BiSn₂Sr (0001) in No. 166 by r2SCAN+rVV10 => surface energy 0.5 J/m²
Nb₁₅MnLaSr₇O₄₈ in No. 1 by r²SCAN => B_0 125 GPa
BeHfMg₁₅Si₁₅As₂₄P₈ in No. 1 by r2SCANh => V/N 23 Å³ per atom
Al₂Co₄NaTe₂ in No. 123 by r²SCAN => theoretical band gap 0.0 eV
Sc₂Cu₂Sr₃O₅Te₂ in No. 139 by r²SCAN => enthalpy of formation -2.5 eV/atom
Cu₃La (130) in No. 71 by r2SCAN+rVV10 => surface energy 1.3 J/m²
Hf₁₅PdO₃₂ in No. 5 by HSE06 => theoretical band gap 3.5 eV
AgY₆Lu₅O₁₈ in No. 8 by r²SCAN => B_0 150 GPa
NiFeTiZrSb₂ in No. 160 by HSE06 => theoretical band gap 1.5 eV
NdLaCs₂Se₄ (111) in No. 10 by r2SCAN+rVV10 => surface energy 0.4 J/m²
Sn₂OsCoNb₂ (103) in No. 122, spin-restricted by PBEsol => surface energy 2.1 J/m²
IrNi₁₆LiO₁₈ (112̄4) in No. 149, on: cation by r2SCAN+U => energy change upon NH₃ adsorption on a metal or metalloid ion -1.85 eV
Sc3Pd4Sn in Im-3m by r²SCAN => B_0 127 GPa
SnRb₂Te₃ in No. 2 by r2SCAN+rVV10 => shear elastic modulus 5 GPa, modulus of elasticity 14 GPa
Al₃SbP₂ (103) in No. 113 by r2SCAN+rVV10 => surface energy 0.9 J/m²
Al₃NiCo₂ in No. 164 by r²SCAN => net spin moment 0.3 Bohr magnetons per atom